Simulation summary

Within r2SCAN+rVV10, O-deficient, Tb-doped monoclinic ZrO2 (P21/c), 6.25% of cation sites holding Tb and 1.56% of O sites empty for charge neutrality (fully relaxed, single Zr30Tb2O63 SQS) is found to have an effective coordination number (ECN) of Tb of 6.8, an average length of bonds to Tb of 2.289 Å, an effective coordination number (ECN) of Zr of 6.6, an average length of bonds to Zr of 2.139 Å, an effective coordination number (ECN) of O of 3.4 and an average length of bonds to O of 2.146 Å.